With DFT-r2SCAN, we obtain for Mo3WN4 in P-6m2 (+1.6% uniaxial strain along [11-20], other dimensions held) (remark: without LO-TO splitting) a highest-frequency Γ mode without LO–TO splitting of 581 cm⁻¹.
Calculations on AuAg5 in P-62m with PET-OMat-S (machine-learned potential) yield an E_form of -0.04 eV/atom.
With DFT (LDA), we obtain for Li5Pd in P-62m, No. 189 a DOS within ~0.2 eV of EF of 0.345 states/eV per atom.
Calculations on ordered Zn0.25Cd0.75S in I-42m, No. 121 with MACE-MPA-0 (machine-learned potential) yield an atomic volume of 24.6 Å^3/atom.